Formula, Space group, Functional, Result
Ag14Sn2Te9, P-1, r2SCAN+rVV10, calculated least direct gap 0.61 eV; calculated band gap with spin-orbit coupling 0.46 eV
Cl18Cs2SrTa6, R-3, r2SCAN+rVV10, field gradient Vzz (Cs) 2.82 ×10²¹ V/m²; field gradient's asymmetry (Cs) 0.00; quadrupole coupling size (Cs) 0.234 MHz; highest NQR line (Cs) 0.050 MHz; field gradient Vzz (Sr) -0.85 ×10²¹ V/m²; field gradient's asymmetry (Sr) 0.00
B2CrRu5Sc2, P4/mbm, r²SCAN, unscreened plasma energy of free electrons 3.44 eV; least unscreened plasma energy over polarisations 2.40 eV; lowest plasmon 21.76 eV; sunlight absorbed by an opaque piece 40 %; daylight through a 10 nm film 15 %; width of hyperbolic range 0.00 eV
CsF6K2Sc, P21/c, r²SCAN, "electrons per atom (filled shells, Cs 5p) 5.9; band centre from the valence band top (filled shells, Cs 5p) -4.63 eV; electrons per atom (filled shells, K 3p) 6.0; band centre from the valence band top (filled shells, K 3p) -9.50 eV; electrons per atom (filled shells, Sc 3d) 1.0; band centre from the valence band top (filled shells, Sc 3d) -1.46 eV"
Ir3La2MgP4, P-4m2, r²SCAN, formation energy -1.11 eV per atom
BCY, C2/m, r²SCAN, resistivity times mean free path along worst axis 26.1 ×10⁻¹⁶ Ω m²
ordered YGa1.5Al0.5, Cm, r²SCAN, colour CIELAB (L*) 77; colour CIELAB (a*) -1; colour CIELAB (b*) -3; colour CIELAB (C*) 3
Mg14SiBi, P-6m2, r²SCAN, electrons outside the atoms per formula unit 7.90